α-quartz silica [P3_221], Hf_Si-Na_i pair, charge 0, spin 1/2, about C1 symmetry, nucleus: O with 1 Si at 1.59 Å, 1 Hf at 2.03 Å and 1 Na at 2.25 Å, 2.03 Å from the atom with the most spin by HSE (remark: this charge is never the stable one) → ¹⁷O A-tensor eigenvalue of smallest magnitude -14.4 MHz, intermediate-magnitude principal value of the ¹⁷O hyperfine tensor -15.8 MHz, principal component of A(¹⁷O) with the largest absolute value -26.0 MHz, A_iso^core(¹⁷O) 1.85 MHz
monoclinic-phase HfO2(001) capacitor with Ti3AlC(001) electrodes, C atom (bonded to 5 Ti at 2.01 to 2.13 Å; 2.1 Å from the defect's centre; 2.0 Å into the electrode from the electrode's outer plane) at a Ti vacancy (in the electrode's outer plane) in a stack by r2SCAN ΔSCF (remark: atoms' shifts narrowly missed their lab check; one small model of the interface; atoms move off their sites; the stack's own moments are left out) → Fermi-level-referenced C 1s binding energy (calibrated with one measured line) 281.67 eV, E_B(C 1s) − mean E_B(C 1s, defect-free electrode interior) -0.31 eV
wurtzite-phase Al0.67Sc0.33N (0001) layer between two grounded Ru (0001) contacts, 8 cation planes thick, ordered alloy with zigzag chains of the rarer cation, hcp Ru strained to fit the film, abrupt single-domain model, with 1/3 N added for each outermost cation at its top interface, polarized toward the top interface, planes counted from the interface that the polarization points away from by r2SCAN+rVV10 (remark: not checked against measurements) → mean Bader charge per cation in cation plane 7 2.23 e, mean Bader charge per cation in cation plane 8 2.16 e
H2O2/HCl oxidation of the Ge-H bond in the SiGe cluster model GeH2(SiH3)-H, in water, 3 further explicit waters, etchant at 1 mol/L, its parts already together, one-step oxidation by LC-ωPBE-D3(BJ)/SMD//B3LYP-D4 (remark: this method missed its lab check) → complexation free energy at 25 °C (reactant complex minus separated reactants) 27.1 kJ/mol, relative free energy of the TS (Ge-H and O-O cleavage with Ge-O and H-O formation, separated reactants = 0, 25 °C) 149.8 kJ/mol, Gibbs free energy change from the separated reactants to the product complex at 25 °C -351.8 kJ/mol
α-Al2O3(0001) (hydroxylated, bridging OH: 15.3 nm⁻²), band of the wag of CH2 bonded to two C (mixed with the bend of CH bonded to two C and Ru; C-C stretch of CH bonded to two C and Ru; one mode per cell) at the reacting site after the step O-H* + Ru(EtCp)2 → O-Ru(EtCp)* + EtCpH, 1.4 nm² cell by rev-vdW-DF2 (remark: such values missed their lab check in r2SCAN+rVV10; the product may have lower forms) → harmonic normal-mode frequency 1296 cm-1
unpassivated Cu2O(111) surface, reaction CuCl(NH3)* + H* (on O) → Cu vacancy holding 1 H + CuCl(NH3)(g) at a top Cu atom (originally bonded to 1 O), 1.24 nm² cell by HSE06-D3(BJ)//r2SCAN+rVV10 (remark: not checked against measurements; a state may be metastable; its electronic state is in doubt) → energy to desorb the etch product 2.59 eV
amorphous In-Zn oxide (In:Zn = 1:1), Zn atom (bonded to 4 O at 1.96 to 2.00 Å) (the higher in coupling of 2 such), defect-free, quenched sample 6 by LAK on r2SCAN geometries (remark: such values missed their lab check; a learned potential made the glass) → electric quadrupole interaction constant C_Q(⁶⁷Zn) 21.9 MHz
Si–H oxidation reaction of SiF3-H with the ClO⁻ ion in aqueous solution, 3 further explicit waters, etchant at 1 mol/L, multistep oxidation by ωB97M-V/C-PCM//B3LYP-D4 (remark: this method missed its lab check) → Gibbs free energy of the first intermediate (adduct) relative to the separated reactants at 25 °C -29.1 kJ/mol, ΔG of TS2 vs. separated reactants (Si–O formation, 25 °C) -18.2 kJ/mol, Gibbs free energy change from the separated reactants to the second intermediate, an adduct, at 25 °C -18.9 kJ/mol, Gibbs energy of the third transition state relative to the separated reactants (H-O forms, Si-H breaks and O-Cl breaks, 25 °C) 32.1 kJ/mol, Gibbs free energy change from the separated reactants to the product complex at 25 °C -422.9 kJ/mol